Simulation summary

thermal AB-cycle ALD of CoSi (A = CoH(PF3)4, B = SiH4) on Co/Si-terminated CoSi(100), doses: 10 Pa for 2 s then 100 Pa for 10 s, with 5 s purges by a mean-field microkinetic model on optB88-vdW//rev-vdW-DF2 (worse than guessing on published processes) (remark: this model missed its lab check; growth from the precursor alone may be false; no growth of CoSi, with solid SiP favoured; that may be false, as this functional puts deposition too far uphill; not yet steady) -> net growth per cycle (GPC) of Co at 400 °C 0.022 atoms/nm², net growth per cycle (GPC) of Si at 400 °C 0.044 atoms/nm²
CoSi2 thermal ALD (Co(acac)3/purge/SiCl4/purge/H2/purge) on the Si-terminated (111) surface of CoSi2, doses: 10 Pa for 2 s then 100 Pa for 10 s then 100 Pa for 10 s, with 5 s purges, acac: acetylacetonate by a mean-field microkinetic model on r2SCAN+rVV10//rev-vdW-DF2 (worse than guessing on published processes) (remark: this model missed its lab check; growth from the precursor alone may be false; the model has no sink for the precursor's carbon, so any that stays limits growth; no growth of CoSi2, with solid SiO2 favoured; that may be false, as this functional puts deposition too far uphill; not yet steady) -> net growth per cycle (GPC) of Co at 200 °C 0.016 atoms/nm², net growth per cycle (GPC) of Si at 200 °C 0.015 atoms/nm², net growth per cycle (GPC) of Co at 300 °C 0.093 atoms/nm², net growth per cycle (GPC) of Si at 300 °C 0.00 atoms/nm²